crystal & case & method & remark & ε(+1/0) − E_VBM, 4H-SiC [eV] & ε(0/-1) − E_VBM, 4H-SiC [eV] \\
\hline
C3≡Si• dangling bond near the SiO2/4H-SiC(11-20) interface & d = 0.8 Å into 4H-SiC from interface 1 & HISS & one site in one model; the same calculation in HSE06 failed its lab check & 1.85 & 3.33 \\